rev-vdW-DF2 predicts that Al1 B1 N1 P1 [C2/m] (at 5 GPa) has a direction-averaged hole mass m_h (harmonic mean) of 0.616 m0.
r²SCAN gives Cu2 Hg1 S4 Ti1 [I-42m] (+2.25% uniaxial strain along [100]) (remark: doubtful) a direction-averaged hole mass m_h (harmonic mean) of 1.097 m0.
BLYP predicts that HfO2 [Pca21] has a direction-averaged hole mass m_h (harmonic mean) of 1.868 m0.
rVV10 predicts that carbon dioxide (CO2) [Pbcn] (at 4.5 GPa) (remark: doubtful) has a direction-averaged hole mass m_h (harmonic mean) of 2.142 m0.
GGA-PBEsol predicts that AgGaTe2 [I-42d] (+1% uniaxial strain along [110]) (remark: doubtful: the gap is so narrow that the bands may be inverted) has a direction-averaged hole mass m_h (harmonic mean) of 0.076 m0.
GGA-PBEsol gives strontium tungsten oxide (SrWO4) [P2/c] (-1.5% uniaxial strain along [001]) a direction-averaged hole mass m_h (harmonic mean) of 1.766 m0, an E_strain of 1.347 meV/atom and a uniaxial stress (tension positive) of -1.892 GPa.
mTASK predicts that B1 Ca1 N1 O5 [P3121] has a direction-averaged hole mass m_h (harmonic mean) of 1.412 m0.
GGA-PBEsol predicts that Cd3 Pb1 Se1 Te3 [P3m1] has a direction-averaged hole mass m_h (harmonic mean) of 0.339 m0.
mBJ predicts that anti-La2O3-type trimagnesium dinitride (-3% biaxial strain in the (11-20) plane) has a direction-averaged hole mass m_h (harmonic mean) of 0.637 m0.
TASK gives Br3 Ca1 In1 [R3m] (remark: doubtful) a direction-averaged hole mass m_h (harmonic mean) of 3.955 m0.
r2SCAN+rVV10 gives ordered W0.5Mo0.5S0.25Se1.75 [P3m1] (+0.5% biaxial strain in the (0001) plane) a direction-averaged hole mass m_h (harmonic mean) of 1.097 m0, an E_strain of 0.681 meV/atom and an average in-plane normal stress (+ tensile, − compressive) of 1.163 GPa.
HSE gives Al5N3As2 [C2] (remark: doubtful) a direction-averaged hole mass m_h (harmonic mean) of 1.423 m0.
MS-B86bl gives lithium metaaluminate (LiAlO2) [P63/mmc] a direction-averaged hole mass m_h (harmonic mean) of 1.178 m0.
AM05 gives cubic monocalcium silicate perovskite [Pm-3m] (-0.75% biaxial strain in the (001) plane) a direction-averaged hole mass m_h (harmonic mean) of 0.875 m0, an E_strain of 1.350 meV/atom and an average in-plane normal stress (+ tensile, − compressive) of -3.083 GPa.
GGA-PBEsol predicts that ordered LaTa0.5Nb0.5O4 [C2] (-1.6% biaxial strain in the (100) plane) (remark: doubtful) has a direction-averaged hole mass m_h (harmonic mean) of 2.468 m0.
GGA-PBEsol predicts that Ag2 Ge1 S3 [Cmc21] (+0.8% biaxial strain in the (100) plane) has a direction-averaged hole mass m_h (harmonic mean) of 0.848 m0, an E_strain of 0.657 meV/atom and an average in-plane normal stress (+ tensile, − compressive) of 0.650 GPa.
vdW-DF2 predicts that Mg2In2O5 [P63/mmc] (remark: doubtful) has a direction-averaged hole mass m_h (harmonic mean) of 3.517 m0.
r2SCAN+D3(BJ) predicts that C2 Hg1 N2 [I-42d] has a direction-averaged hole mass m_h (harmonic mean) of 2.283 m0.
GGA-PBEsol gives H4MnAs3NS6 [R3] (+2.25% biaxial strain in the (0001) plane, other dimensions held) (remark: doubtful) a direction-averaged hole mass m_h (harmonic mean) of 1.416 m0.
GGA-PBEsol predicts that Cd1 Mg4 O6 Zn1 [C2] (+1% uniaxial strain along [010]) has a direction-averaged hole mass m_h (harmonic mean) of 0.923 m0, an E_strain of 0.653 meV/atom and a uniaxial stress (tension positive) of 2.311 GPa.
r²SCAN predicts that Cd1 Ge1 O6 Te1 [P-31c] (remark: doubtful) has a direction-averaged hole mass m_h (harmonic mean) of 1.243 m0.
GGA-PBEsol gives ordered Fr2MgTe0.5Se1.5 [Cm] a direction-averaged hole mass m_h (harmonic mean) of 1.200 m0.
r2SCAN+D3(BJ) gives C3H9IPb [P21/m] (remark: doubtful) a direction-averaged hole mass m_h (harmonic mean) of 2.600 m0.
GLLB-SC gives Föppl-structure dilithium peroxide (+0.75% uniaxial strain along [1-100]) (remark: doubtful) a direction-averaged hole mass m_h (harmonic mean) of 2.873 m0.
r2SCAN+D3(BJ) predicts that C18H16N2O4 [P-1] (-2% biaxial strain in the (100) plane) (remark: doubtful) has a direction-averaged hole mass m_h (harmonic mean) of 4.297 m0.
GAM predicts that Cs2 Li2 Se4 Zr1 [C222] has a direction-averaged hole mass m_h (harmonic mean) of 1.233 m0.
r²SCAN gives Bi4 Hf1 Pt4 Zr2 [Aem2] (remark: doubtful) a direction-averaged hole mass m_h (harmonic mean) of 0.373 m0.
GGA-PBEsol gives ordered In0.6Al0.4P0.6Sb0.4 [Imm2] (-1% uniaxial strain along [100]) a direction-averaged hole mass m_h (harmonic mean) of 0.139 m0, an E_strain of 0.708 meV/atom and a uniaxial stress (tension positive) of -0.845 GPa.
EV93 gives Br1 F6 Li1 [R-3m] a direction-averaged hole mass m_h (harmonic mean) of 4.008 m0.
DFT-LDA gives Al6 Mo1 O12 [R-3] (remark: doubtful) a direction-averaged hole mass m_h (harmonic mean) of 2.517 m0.
GLLB-SC predicts that CaIrO3-type Al2O3 [Cmcm] (at 3 GPa) has a direction-averaged hole mass m_h (harmonic mean) of 1.169 m0.
DFT-LDA predicts that a two-dimensional crystal of tin(II) sulfide (SnS) has a direction-averaged hole mass m_h (harmonic mean) of 0.156 m0.